Computed values

scalar-relativistic CCSD(T) run on isolated system of one neutral gallium atom and one neutral bromine atom, lowest electronic state found, classical scattering by the repulsive part of the potential, by centre-of-mass energy (remark: not checked against measurements) finished: diffusion cross section at 100 eV = 3.93 Å², diffusion cross section at 300 eV = 2.44 Å², diffusion cross section at 1000 eV = 1.37 Å², diffusion cross section at 3000 eV = 0.710 Å²
scalar-relativistic LDA run on isolated system of one neutral magnesium atom and one neutral tungsten atom, lowest electronic state found, classical scattering by the repulsive part of the potential, by centre-of-mass energy (remark: not checked against measurements) finished: diffusion cross section at 100 eV = 3.78 Å², diffusion cross section at 300 eV = 2.24 Å², diffusion cross section at 1000 eV = 1.14 Å², diffusion cross section at 3000 eV = 0.577 Å²
scalar-relativistic PBE0 run on isolated system of one neutral silicon atom and one neutral bromine atom, lowest electronic state found, classical scattering by the repulsive part of the potential, by centre-of-mass energy (remark: not checked against measurements) finished: diffusion cross section at 100 eV = 3.65 Å², diffusion cross section at 300 eV = 2.05 Å², diffusion cross section at 1000 eV = 1.01 Å², diffusion cross section at 3000 eV = 0.468 Å²
scalar-relativistic r2SCAN run on isolated system of one neutral technetium atom and one neutral barium atom, lowest electronic state found, classical scattering by the repulsive part of the potential, by centre-of-mass energy (remark: not checked against measurements) finished: diffusion cross section at 100 eV = 5.30 Å², diffusion cross section at 300 eV = 3.50 Å², diffusion cross section at 1000 eV = 1.97 Å², diffusion cross section at 3000 eV = 1.07 Å²